DFT results

Task: estimate the r2SCAN result for a (21-31) slab of hexagonal WOs₃Ir₃ in P6₃/m.
Answer: surface formation energy 3.48 J/m²